[HSE06 hybrid DFT] Cd2SeTe, nanosheet (remark: doubtful: the step to a band edge, which was taken from another method's bands, may not hold here): electron affinity χ = 4.53 eV